Computed values

At the r2SCAN meta-GGA level, monoclinic F6 K1 Nb2 (Cc, No. 9) shows a volume of 14 Å³ per atom.
At the GGA-PBE level, Ta3Ni3OsB (Cmcm) shows a density of 14.47 g/cm³, an energy above competing phases of 18 meV/atom, a cohesive energy of 7.11 eV/atom and a states at Fermi level of 0.45 per eV per atom.
According to r2SCAN meta-GGA, trigonal B4 Bi2 O6 Se3 (P-3, No. 147) has a density of 4.92 g/cm³, an energy above competing phases of 41 meV/atom and a cohesive energy of 5.37 eV/atom.
At the r2SCAN meta-GGA level, CsHg2AlF6 (Pmmm) shows a formation energy of -2.7 eV per atom.
According to r²SCAN+U, Mn2VOF5 (P1) has a net magnetic moment of 0.0 μB per atom.
At the r2SCAN meta-GGA level, orthorhombic F2 K2 O1 Rb2 (Cmmm, No. 65) shows a density of 2.99 g/cm³, an energy above competing phases of 53 meV/atom and a cohesive energy of 3.20 eV/atom.
At the HSE06+D3 level, Zn3MnO4 (P3m1) shows a formation energy of -1.7 eV per atom.
At the HSE06 hybrid DFT level, rhombohedral Cu2 I6 In1 Na1 (R3, No. 146) shows a computed least direct gap of 2.00 eV.
According to r2SCAN meta-GGA, tetragonal C3 Ti1 V2 (I4/mmm, No. 139) has a density of 5.54 g/cm³, an energy above competing phases of 63 meV/atom, a cohesive energy of 6.81 eV/atom and a states at Fermi level of 0.47 per eV per atom.
According to r²SCAN+rVV10, tetragonal Fe2 Li1 Na1 Te4 (I-42m, No. 121) has a largest atomic moment of 3.47 μB and a magnetisation of 0.00 T.
According to GGA-PBE, cubic Al1 Ca2 O6 Sb1 (Fm-3m, No. 225) has a computed least direct gap of 2.46 eV.
According to r²SCAN+rVV10, cubic Cs2 F6 Mn1 (Fm-3m, No. 225) has a density of 4.22 g/cm³, an energy above competing phases of -58 meV/atom and a cohesive energy of 4.21 eV/atom. In experiments on it, the density is 4.068 g/cm³ (K2PtCl6 type, X-ray density).
At the r2SCAN meta-GGA level, orthorhombic Ga1 H1 O2 (Pca21, No. 29) shows a density of 5.42 g/cm³, an energy above competing phases of 19 meV/atom and a cohesive energy of 4.42 eV/atom. Experiment gives Ga1 H1 O2 (orthorhombic, Pnma) a density of 5.23 g/cm³ (298 K).
At the GGA-PBE level, TiNbSb (I4/mmm) shows a net magnetic moment of 0.0 μB per atom.
At the r²SCAN+rVV10 level, NaAuTe4 (P21/c) shows a shear modulus of 10 GPa and a Young's modulus of 27 GPa.
According to r2SCAN meta-GGA, hexagonal B1 Ni4 Yb1 (P6/mmm, No. 191) has a volume of 12 Å³ per atom.